{"formula": "Zr3Si5C8", "sg": "P-4", "case": "+0.5% biaxial strain in the (100) plane", "xc": "DFT (PBE)", "mean electron effective mass [m_e]": 0.46}
{"formula": "HfGeO4", "sg": "P-421m", "case": "+1.2% biaxial strain in the (001) plane", "xc": "DFT (PBEsol)", "mean electron effective mass [m_e]": 0.40}
{"formula": "InGa₂AlO₆", "sg": "#146", "xc": "DFT (PBEsol)", "mean electron effective mass [m_e]": 0.25}
{"formula": "GeSb₂S₂Te₂", "case": "nanosheet, +1.6% in-plane biaxial strain", "xc": "rVV10", "mean electron effective mass [m_e]": 0.12}
{"formula": "Pb₄SSeTe₂", "sg": "#160", "xc": "DFT-LDA", "remark": "doubtful: the gap is so narrow that the bands may be inverted", "mean electron effective mass [m_e]": 0.11}
{"formula": "ZrGeO₄ (zirconium orthogermanate)", "sg": "#125", "xc": "DFT (PBE)", "mean electron effective mass [m_e]": 0.99}
{"formula": "Pb₂SiSe₄", "sg": "#14", "case": "-0.75% (001) biaxial strain", "xc": "r2SCAN meta-GGA", "mean electron effective mass [m_e]": 0.52}
{"formula": "theta-aluminium oxide", "case": "+2% (001) biaxial strain", "xc": "DFT (PBE)", "mean electron effective mass [m_e]": 0.36}
{"formula": "Li₈S₃O", "sg": "#221", "xc": "PBEsol+D3(BJ)", "mean electron effective mass [m_e]": 0.51}
{"formula": "ordered PbS₀.₂Te₀.₈", "sg": "#139", "case": "+1% (001) biaxial strain", "xc": "r2SCAN meta-GGA", "mean electron effective mass [m_e]": 0.23}
{"formula": "cubic SrHfO3", "sg": "Pm-3m", "case": "at 3 GPa", "xc": "rSCAN", "mean electron effective mass [m_e]": 0.47}
{"formula": "ZnSn3O4", "sg": "I4mm", "case": "+2% uniaxial strain along [001], other dimensions held", "xc": "PBE+U+D3(BJ)-ATM", "mean electron effective mass [m_e]": 0.38}
{"formula": "PbS₂O₅", "sg": "#14", "case": "+2% (001) biaxial strain", "xc": "DFT (PBEsol)", "remark": "doubtful", "mean electron effective mass [m_e]": 1.46}
{"formula": "Mg₂TiO₄ (dimagnesium titanate)", "sg": "#227", "case": "lattice fixed to that of Mg₂SiO₄", "xc": "DFT (PBEsol)", "mean electron effective mass [m_e]": 2.00}
{"formula": "PbTiO₃ (lead titanium oxide)", "sg": "#221", "case": "at 5 GPa", "xc": "DFT-LDA", "remark": "doubtful", "mean electron effective mass [m_e]": 0.61}
{"formula": "Mg4HgO5", "sg": "R-3m", "xc": "r2SCAN meta-GGA", "mean electron effective mass [m_e]": 0.46}
{"formula": "GaAlO₃", "sg": "#8", "case": "-0.75% (100) biaxial strain", "xc": "DFT (PBEsol)", "mean electron effective mass [m_e]": 0.32}
{"formula": "ordered Ge₀.₅Si₀.₅O₂", "sg": "#4", "case": "+3% (001) biaxial strain", "xc": "DFT (PBEsol)", "mean electron effective mass [m_e]": 0.56}
{"formula": "rhombohedral BaTiO3", "sg": "R3m", "case": "-1.5% biaxial strain in the (0001) plane", "xc": "DFT (PBEsol)", "mean electron effective mass [m_e]": 0.81, "measured": "unstrained BaTiO3 (P4mm): electron mass = 6.5 m_e"}
{"formula": "AgLi2F3", "sg": "I4/mmm", "xc": "DFT (PBEsol)", "mean electron effective mass [m_e]": 0.68}
{"formula": "In₂GeSiO₇", "sg": "#8", "xc": "DFT-LDA", "mean electron effective mass [m_e]": 0.29}
{"formula": "Zn₃WN₄", "sg": "#26", "xc": "DFT (PBEsol)", "remark": "doubtful", "mean electron effective mass [m_e]": 0.87}
{"formula": "CaZnSeTe", "sg": "#160", "xc": "DFT (PBEsol)", "mean electron effective mass [m_e]": 0.28}
{"formula": "Hf₂ZrTiSe₈", "sg": "#121", "xc": "DFT (PBE)", "remark": "doubtful: the gap is so narrow that the bands may be inverted", "mean electron effective mass [m_e]": 0.36}
{"formula": "GeBiSbTe₄", "sg": "#166", "xc": "r²SCAN+rVV10", "mean electron effective mass [m_e]": 0.13}
{"formula": "ordered Sn₀.₂₅Si₀.₇₅O₂", "sg": "#10", "xc": "rev-vdW-DF2", "mean electron effective mass [m_e]": 0.41}
{"formula": "ordered Al₀.₂₅Ga₀.₇₅N", "sg": "#215", "case": "lattice fixed to that of Sc₃AlN₄", "xc": "WC", "mean electron effective mass [m_e]": 0.11}
{"formula": "TiSiO₄ (titanium orthosilicate)", "sg": "#3", "case": "-0.5% (001) biaxial strain", "xc": "r2SCAN meta-GGA", "remark": "doubtful", "mean electron effective mass [m_e]": 5.84}
{"formula": "Ge3Si3N8", "sg": "Pm", "case": "+1.2% biaxial strain in the (100) plane", "xc": "DFT (PBE)", "mean electron effective mass [m_e]": 0.35}
{"formula": "ScNbO₄ (scandium orthoniobate)", "sg": "#115", "xc": "revPBE", "remark": "doubtful", "mean electron effective mass [m_e]": 0.63}
{"formula": "GeSi₆C₇", "sg": "#160", "xc": "GFN1-xTB (tight binding)", "mean electron effective mass [m_e]": 0.64}
{"formula": "Sc₃Ti₂N₃O₄", "sg": "#119", "xc": "DFT (PBEsol)", "mean electron effective mass [m_e]": 0.65}